According to r2SCAN+rVV10, an adsorbed cobalt cluster of 3 atoms on single-layer MoSe2 (lowest-energy structure found, unreacted with the surface) (remark: this method missed its lab check; an atom lies within the surface; rests on an intact structure that is metastable against reacting with the surface) has an energy required to detach a single atom from the cluster onto the bare surface as an isolated adatom of 0.65 eV.
According to r2SCAN+rVV10, monoclinic (P21/c) Hf0.5Zr0.5O2 with In on 12.5% of the cation sites and Nb on 12.5% of the cation sites (stress-free, one quasi-random Hf12Zr12In4Nb4O64 cell) has a Z*(In), mean of 3.65 e, a Z*(Hf), mean of 5.24 e, a Z*(Zr), mean of 5.30 e, a Z*(Nb), mean of 6.21 e and a Z*(O), mean of -2.59 e.